Calculated properties

formula & space group & case & functional & remark & result \\
\hline
Zn2SrSb2 & P-3m1 & using the CaZn2Sb2 cell parameters & r2SCAN & - & mean nearest-neighbour distance 2.783 Å; mean Sr-site bond distance (CN = 6) 3.256 Å \\
Ga2In2AsSb3 & Pmm2 & using the In2Al2AsSb3 cell parameters & r2SCAN & - & mean nearest-neighbour distance 2.659 Å; mean Ga-site bond distance (CN = 4) 2.643 Å \\
Cu2OSe & P-4m2 & +6.75% shear deformation between [100] and [001] & PBE & - & mean nearest-neighbour distance 2.097 Å; d_min(Se–first shell) 2.394 Å; largest Se–ligand distance in the first coordination shell 2.428 Å \\
KBiHf2O6 & Amm2 & +2.4% biaxial strain in the (001) plane, other dimensions held & PBE & - & mean nearest-neighbour distance 2.166 Å; d_min(Bi–first shell) 2.158 Å; largest Bi–ligand distance in the first coordination shell 2.493 Å \\
ZrNbS2Te2 & - & ultrathin sheet, -1.2% equibiaxial in-plane strain & r2SCAN & - & mean nearest-neighbour distance 2.609 Å; thickness excluding van der Waals radii 3.859 Å; d_min(Zr–first shell) 2.546 Å; largest Zr–ligand distance in the first coordination shell 2.546 Å \\
2H-SiC & P6_3mc & +1.5% (0001) biaxial strain, out-of-plane dimension fixed & r2SCAN & - & mean nearest-neighbour distance 1.904 Å; d_min(C–first shell) 1.904 Å; largest C–ligand distance in the first coordination shell 1.906 Å \\
Sn2Au3Ni3 & Amm2 & using the Ni3Cu3Sn2 cell parameters & PBEsol & - & mean nearest-neighbour distance 2.543 Å; mean Au-site bond distance (CN = 12) 2.656 Å \\
AlAgCoAs & Pm & -2.25% (001) biaxial strain, out-of-plane dimension fixed & PBE & - & mean nearest-neighbour distance 2.425 Å; d_min(Ag–first shell) 2.614 Å; largest Ag–ligand distance in the first coordination shell 3.047 Å \\
PbSi4Ge5 & I-4m2 & +2% (001) biaxial strain, out-of-plane dimension fixed & r2SCAN & - & mean nearest-neighbour distance 2.475 Å; d_min(Si–first shell) 2.445 Å; largest Si–ligand distance in the first coordination shell 2.462 Å \\
TiO2 & P4_2/mnm & using the SnO2 cell parameters & PBEsol & - & mean nearest-neighbour distance 2.052 Å; mean Ti-site bond distance (CN = 6) 2.063 Å \\
ReMoTe4 & Cm & +2.25% shear deformation between [010] and [100] & PBE+D3(BJ) & - & mean nearest-neighbour distance 2.683 Å; d_min(Re–first shell) 2.650 Å; largest Re–ligand distance in the first coordination shell 3.392 Å \\
Al2AsN & P4/mmm & [100] axis strained by -4.5%, remaining dimensions unchanged & LDA & - & mean nearest-neighbour distance 2.330 Å; d_min(N–first shell) 2.330 Å; largest N–ligand distance in the first coordination shell 2.347 Å \\
SnSe2 & - & ultrathin sheet & PBEsol & - & mean nearest-neighbour distance 2.710 Å; thickness excluding van der Waals radii 3.177 Å; unit-cell parameter a 3.803 Å; mean Se-site bond distance (CN = 3) 2.710 Å \\
ScRbF4 & P4/mbm & using the RbAlF4 cell parameters & PBE & - & mean nearest-neighbour distance 2.120 Å; mean Sc-site bond distance (CN = 6) 1.966 Å \\
Cd3Se2Te & P3m1 & +1.2% shear deformation between [1-100] and [11-20] & PBE & - & mean nearest-neighbour distance 2.712 Å; d_min(Te–first shell) 2.816 Å; largest Te–ligand distance in the first coordination shell 2.866 Å \\
SnCdSe2 & R-3m & on the lattice of SnHgSe2 & PBEsol & - & mean nearest-neighbour distance 2.865 Å; mean Cd-site bond distance (CN = 6) 2.833 Å \\
MoTi3Si3Ge & Pmm2 & +2.4% (001) biaxial strain, out-of-plane dimension fixed & PBEsol & - & mean nearest-neighbour distance 2.581 Å; d_min(Ge–first shell) 2.629 Å; largest Ge–ligand distance in the first coordination shell 2.954 Å \\
WSSe & - & ultrathin sheet & r2SCAN & - & mean nearest-neighbour distance 2.454 Å; thickness excluding van der Waals radii 3.220 Å; unit-cell parameter a 3.246 Å; mean W-site bond distance (CN = 6) 2.472 Å \\
Cd5STe4 & R3m & +1.6% uniaxial strain along [11-20], other dimensions held & PBEsol & - & mean nearest-neighbour distance 2.733 Å; d_min(Te–first shell) 2.796 Å; largest Te–ligand distance in the first coordination shell 2.823 Å \\
FeCl2 & - & ultrathin sheet, using the FeBr2 cell parameters & r2SCAN & - & mean nearest-neighbour distance 2.512 Å; thickness excluding van der Waals radii 2.596 Å; mean Cl-site bond distance (CN = 3) 2.512 Å \\
ordered AlP0.75As0.25 & Amm2 & -3.6% (001) biaxial strain, out-of-plane dimension fixed & LDA & - & mean nearest-neighbour distance 2.311 Å; d_min(As–first shell) 2.356 Å; largest As–ligand distance in the first coordination shell 2.363 Å \\
Sn2OF2 & C2/m & [001] axis strained by -2.25%, remaining dimensions unchanged & rev-vdW-DF2 & - & mean nearest-neighbour distance 2.132 Å; d_min(O–first shell) 2.072 Å; largest O–ligand distance in the first coordination shell 2.123 Å \\
Hf2SrPbO6 & P4/mmm & using the BaSrHf2O6 cell parameters & PBEsol & - & mean nearest-neighbour distance 2.238 Å; mean Pb-site bond distance (CN = 12) 2.949 Å \\
InTe & - & ultrathin sheet, -1% equibiaxial in-plane strain & PBE & - & mean nearest-neighbour distance 2.845 Å; thickness excluding van der Waals radii 5.644 Å; d_min(In–first shell) 2.817 Å; largest In–ligand distance in the first coordination shell 2.872 Å \\
ScIn3Cu4O8 & P2/m & using the Cu4In3GaO8 cell parameters & PBEsol & - & mean nearest-neighbour distance 1.895 Å; mean Sc-site bond distance (CN = 6) 2.108 Å \\
Nb6SiAs & Pm-3 & on the lattice of V6SiAs & PBE & - & mean nearest-neighbour distance 2.414 Å; mean Nb-site bond distance (CN = 14) 2.741 Å \\
ordered Zr0.5Hf0.5S2 & R-3m & using the ZrTiS4 cell parameters & r2SCAN & - & mean nearest-neighbour distance 2.514 Å; mean Hf-site bond distance (CN = 8) 2.654 Å \\
AlGa2InSb4 & R3m & +2% (11-20) biaxial strain, out-of-plane dimension fixed & PBE & - & mean nearest-neighbour distance 2.753 Å; d_min(Al–first shell) 2.744 Å; largest Al–ligand distance in the first coordination shell 2.769 Å \\
AgLi4Br5 & R-3m & using the Li4AgCl5 cell parameters & PBE & - & mean nearest-neighbour distance 2.607 Å; mean Br-site bond distance (CN = 6) 2.628 Å \\
Sn2RbPCl6 & P4/mmm & +2.4% (100) biaxial strain, out-of-plane dimension fixed & PBEsol & - & mean nearest-neighbour distance 2.907 Å; d_min(P–first shell) 3.787 Å; largest P–ligand distance in the first coordination shell 4.080 Å \\
TiSi & Cmmm & +1.6% biaxial strain in the (010) plane, other dimensions held & PBEsol & - & mean nearest-neighbour distance 2.665 Å; d_min(Si–first shell) 2.665 Å; largest Si–ligand distance in the first coordination shell 2.813 Å \\
NiFeMn2 & P4mm & [100] axis strained by +4.5%, remaining dimensions unchanged & PBEsol & doubtful & mean nearest-neighbour distance 2.449 Å; d_min(Fe–first shell) 2.449 Å; largest Fe–ligand distance in the first coordination shell 2.559 Å \\